HSE06 ΔSCF on r2SCAN geometries run on amorphous InGaZnO4 (a-InGaZnO4), In atom (neighbours O at 2.09, 2.12, 2.14, 2.24, 2.28 and 2.60 Å; nearest metal Zn at 3.12 Å), quenched structure 2, no defects (remark: not checked against measurements; a learned potential made the glass) finished: indium 3d core-level binding energy minus its mean value in the film without defects = -0.24 eV